Calculated properties

| Formula | System | Theory | Remark | Result |
|---|---|---|---|---|
| isolated neutral Ge–Kr diatomic system | interaction energy as a fraction of the bare internuclear repulsion, lowest state identified | scalar-relativistic r2SCAN | not checked against measurements | interatomic screening function at 2 Å separation 0.000331; interatomic screening function at 2.2 Å separation 0.000152; interatomic screening function at 2.4 Å separation 5.82e-05; interatomic screening function at 2.6 Å separation 1.22e-05; interatomic screening function at 2.8 Å separation -8.24e-06 |
| isolated neutral Kr–Sb diatomic system | interaction energy as a fraction of the bare internuclear repulsion, lowest state identified | scalar-relativistic r2SCAN | not checked against measurements | interatomic screening function at 0.3 Å separation 0.123; interatomic screening function at 0.35 Å separation 0.0979; interatomic screening function at 0.4 Å separation 0.0783; interatomic screening function at 0.45 Å separation 0.0622; interatomic screening function at 0.5 Å separation 0.0505; interatomic screening function at 0.6 Å separation 0.0348 |
| isolated neutral Cu–In diatomic system | interaction energy as a fraction of the bare internuclear repulsion, lowest state identified | scalar-relativistic r2SCAN | not checked against measurements | interatomic screening function at 2.2 Å separation -0.000205 |
| isolated neutral Tc–Ir diatomic system | interaction energy as a fraction of the bare internuclear repulsion, lowest state identified | scalar-relativistic r2SCAN | not checked against measurements; r2SCAN's free Tc atom has a configuration that isn't the lowest in CCSD(T); lacks spin-orbit coupling, which matters here | interatomic screening function at 1.1 Å separation 0.00327; interatomic screening function at 1.2 Å separation 0.00213; interatomic screening function at 1.3 Å separation 0.00134; interatomic screening function at 1.4 Å separation 0.000804; interatomic screening function at 1.5 Å separation 0.000445; interatomic screening function at 1.6 Å separation 0.000208 |